rev-vdW-DF2 predicts that nickel dibromide (NiBr2) [P4_2/mnm, tetragonal] (on the lattice of CrBr2) has a mean distance to the nearest neighbour of 2.468 Å and a mean distance from the Ni site to its 4 nearest neighbours of 2.468 Å. PBE gives Ba2SnTiO6 [R-3m, rhombohedral] (on the lattice of Pb2SnTiO6) a mean distance to the nearest neighbour of 2.172 Å and a mean distance from the Ba site to its 3 nearest neighbours of 2.872 Å.